{"compound": "Al₃₂Ga₁₆N₄₈:Se at a strain of +1.3%", "method": "VASP (PBEsol, Makov-Payne)", "(+/−) depth [eV]": -0.504, "correlation energy U [eV]": 1.10, "optical ionisation energy [eV]": 0.201}
{"compound": "Al₄₈N₄₈:S at a strain of −1%", "method": "VASP (PBEsol, Makov-Payne)", "(+/−) depth [eV]": -0.0715, "correlation energy U [eV]": 0.343, "optical ionisation energy [eV]": 0.637}
{"compound": "Ge dopant in Al₃₆Ga₁₂N₄₈", "method": "VASP (PBEsol, Makov-Payne)", "(+/−) depth [eV]": -0.111, "correlation energy U [eV]": 0.322, "optical ionisation energy [eV]": 1.46}